- O vacancy with added H near the interface of amorphous Al<sub>2</sub>O<sub>3</sub> on monolayer MoS<sub>2</sub>, in the amorphous Al<sub>2</sub>O<sub>3</sub>, 1.5 Å away from interface 1: HSE06+D3(BJ) (remark: one site in one model; includes a wider rearrangement of the stack; a lower structure may be missing; not checked against measurements) E<sub>b</sub> relative to an isolated H atom (positive if bound), E<sub>F</sub> at the conduction-band minimum of monolayer MoS<sub>2</sub> 2.57 eV
- (101) surface of α-cristobalite SiO<sub>2</sub> with 4.9 Q³ silanols/nm², band of the bend of CH bonded to two C and Hf (the 5th highest in wavenumber of 6 such; 4 modes per cell) at the reacting site after the step O-H* + HfCp2Me2 → O-Hf(C5H5)2Me* + CH4, simulation cell of 1.6 nm²: r²SCAN+rVV10 (remark: not checked against measurements; the product may have lower forms) IR intensity per cell with the field normal to the surface 29 km/mol
- reconstructed, unterminated β-Si<sub>3</sub>N<sub>4</sub>(0001) slab, one impact of a neutral 25 eV Br atom, impinging along the normal, 0.1 Å from the highest Si atom, its line 0.10 Å from an Si 0.6 Å down from the top and 1.66 Å from an N at the top, 0 K slab, depth counted downward from the host's highest atom, negative above it: r²SCAN molecular dynamics (remark: one trajectory, not a mean) projectile depth after 68.2 fs -0.21 Å, projectile depth after 106.8 fs 0.24 Å, projectile depth after 136.5 fs -0.08 Å, projectile depth after 164.2 fs -0.57 Å, projectile depth after 228.3 fs -1.71 Å, projectile depth after 269.9 fs -1.94 Å
- InAl3P4 (P-43m), Pd on In's site, an ordered alloy: r²SCAN with HSE06 band edges (remark: less sure for a partly filled d or f shell; the host's gap may be too narrow) (+1/0) CTL above the VBM 0.48 eV, (+1/0) CTL below the CBM 1.92 eV, (0/-1) CTL above the VBM 1.20 eV, (0/-1) CTL below the CBM 1.21 eV, (-1/-2) CTL above the VBM 1.95 eV, (-1/-2) CTL below the CBM 0.45 eV
- monoclinic hafnium(IV) oxide (P2<sub>1</sub>/c, monoclinic), S<sub>O</sub>-C<sub>O</sub> associate, lowest-energy structure taken separately for each charge: HSE06 hybrid DFT (remark: its two charges lie on unlike sites or axes; not checked against measurements) (+1/0) CTL above the VBM 3.05 eV, pressure coefficient of ε(+1/0) − E<sub>V</sub> 2 meV/GPa, rate of change with pressure of E<sub>C</sub> − E<sub>T</sub> for the (+1/0) level -2 meV/GPa
- the reaction CHCHCCHCCH* → CHCCHCCH* + CH* on Ir(100): r²SCAN+rVV10//rev-vdW-DF2 (remark: not checked against measurements) surface reaction energy ΔE, each adsorbate in its own cell -0.26 eV
- WS<sub>2</sub> (2H polytype, P63/mmc) containing 7.7×10²⁰ Hf atoms per cm³ on 4.17% of its W lattice sites, layered bulk, neutral dopants in a periodic supercell, undoped r2SCAN+rVV10 lattice parameters, without SOC: TASK on r²SCAN+rVV10 geometries (remark: not checked against measurements; its carriers just fill a band of the ordered array, and might be free in a random alloy) energy of the lowest VBM-derived level in the doped crystal relative to the undoped VBM -0.733 eV, spectral weight in the lowest-energy level arising from valence band edge splitting 11 %, ΔE on doping of the 2nd-lowest split VBM level 0.160 eV, spectral weight of the second-lowest sublevel of the split valence band edge 87 %
- amorphous oxide of In and Ga in the atomic ratio 3:1, O atom (bonded to 3 In and 1 Ga; 3.72 Å from the defect) at interstitial H (charge -1; as a hydroxyl; nearest metals Ga at 2.3 Å, In at 2.6 Å, In at 2.8 Å, Ga at 3.0 Å and In at 3.3 Å): r2SCAN meta-GGA (remark: not checked against measurements; a learned potential made the glass; the structure isn't a minimum in HSE06; it may ionize in a larger cell; metals trap two of the electrons, and in HSE06 such forms are almost never as stable as charge +1; includes a lasting rearrangement of the glass; without the cell's charged background, about 0.2 eV higher per unit of positive charge; with the core hole its sign may differ) O 1s BE shift (initial state only) vs. mean O BE of the defect-free film -0.05 eV, initial-state contribution to the O 1s binding energy shift, referenced to the same atom with no defect present -0.02 eV
- diamond (carbon), C<sub>i</sub>-Ge<sub>C</sub> associate, q = -2, point group Cs: PBEsol at r²SCAN's lattice (remark: the defect has a further local mode, which wasn't calculated) mean C–C distance (defect C to 2 neighbours) 1.355 Å
- surface reaction HCHO(ads) → HCO(ads) + H(ads) on Cp-covered Rh(111) (1.9 Cp nm⁻²), A = 1.57 nm²: rev-vdW-DF2 breaking C-H bond distance at the TS 1.39 Å, transition-state imaginary-mode wavenumber with immobile slab atoms, sign dropped 414 cm^-1, net Bader charge of the adsorbate at the transition state -0.49 e, zero-point energy contribution to the forward activation barrier -0.13 eV
- amorphous InGaZnO4 with 6.9 OH per nm², band of the antisymmetric W-F stretch of F bonded to W (one mode per cell) at the reacting site before the step O-H* + O-WF5* → (O)2WF4* + HF (earlier: WF6 binds at O-H and loses F as HF), 1.2 nm² cell: DFT (PBEsol) (remark: one small patch, and a learned potential made the glass) average length of the stretching bonds 1.914 Å
- cubic platinum dialuminide (Fm-3m, cubic), F<sub>i</sub>, at 1 bar F<sub>2</sub>, assuming no compound formation: r²SCAN+rVV10 on rescaled r²SCAN geometries (remark: not checked against measurements; the lowest interstitial has a host atom off its site, which may take a high barrier to reach; in the undisturbed crystal it would dissolve less, bind to vacancies more strongly and perhaps move faster; beyond the dilute limit, so only a formal value) log₁₀ solubility of F (F/host atomic ratio) at 100 °C 29.8, log₁₀ solubility of F (F/host atomic ratio) at 400 °C 15.2, log₁₀ solubility of F (F/host atomic ratio) at 800 °C 8.5
- zircon-type hafnium(IV) silicate, V<sub>O</sub>-V<sub>Hf</sub> associate, defect charge of 0: r2SCAN meta-GGA (remark: such values missed their lab check) initial-state chemical shift of the oxygen 1s binding energy for one atom 2.3 Å from the centre of the defect, referenced to the perfect lattice -0.65 eV, O 1s binding energy shift from the defect-free crystal in the initial-state approximation, for one atom 2.4 Å from the defect centre (lower value of 2 site types at this distance) -1.52 eV, initial-state O 1s core-level binding energy shift relative to the pristine crystal for an atom 2.4 Å from the defect center (higher value of 2 inequivalent site types at that distance) 2.01 eV, O 1s binding energy shift from the defect-free crystal in the initial-state approximation, for one atom 2.5 Å from the defect centre (lower value of 2 site types at this distance) -1.36 eV, initial-state O 1s core-level binding energy shift relative to the pristine crystal for an atom 2.5 Å from the defect center (higher value of 2 inequivalent site types at that distance) -0.92 eV, initial-state chemical shift of the silicon 2p binding energy for one atom 2.9 Å from the centre of the defect, referenced to the perfect lattice -0.64 eV
- MgZnO2 (Pmc21) with Hf on 6.25% of the Mg sites (1.3×10²¹ cm⁻³), ordered alloy, periodic array of neutral dopants, at the undoped r2SCAN lattice, no spin-orbit coupling: HSE06 on r²SCAN geometries (remark: not checked against measurements) number of conduction-band electrons per donor 2, computed energy gap of the pure host crystal 3.844 eV
- hydrogenated amorphous silicon, with 10% H (modelled as H12Si108), reaction Si-H + HCl → Si-Cl + H2 of one molecule with one Si-H bond, at one 1.5 Å bond picked as typical, with the attacked Si bonded to H at 1.50, Si at 2.33, Si at 2.35 and Si at 2.48 Å, and the leaving H to 1 Si: transition-state theory on r²SCAN+rVV10 (remark: not checked against measurements; a learned potential made the glass; no tunnelling or back reaction) log10 of the frequency factor in s⁻¹ at 25 °C, zero-point term included 13.3, log₁₀ k (k in s⁻¹, from the reactant complex, 400 °C) 11.1, log10 of the frequency factor in s⁻¹ at 400 °C, zero-point term included 13.2, log₁₀ k (k in s⁻¹, from the reactant complex, 900 °C) 12.0, log10 of the frequency factor in s⁻¹ at 900 °C, zero-point term included 13.2
- [Y(C<sub>5</sub>H<sub>7</sub>O<sub>2</sub>)(OH)(H<sub>2</sub>O)<sub>5</sub>]⁺ in aqueous solution, square antiprismatic, singlet, ligand bound by 2 carbonyl O; ligand, in any protonation state: acetylacetonate: B3LYP-D4/C-PCM with no outer waters highest harmonic vibrational frequency 3839 cm^-1